{"formula": "orthorhombic AgAu2Sn2", "sg": "No. 71", "xc": "r2SCAN", "unscreened free-carrier plasma energy ħω_p [eV]": 7.65, "lowest of the three principal unscreened plasma energies [eV]": 6.09, "lowest plasmon frequency [eV]": 9.93, "LSPR quality factor −ε′/ε″ (λ = 633 nm)": 1.5, "total solar absorptance of an opaque surface [%]": 19, "daylight transmittance of a 10 nm film [%]": 23}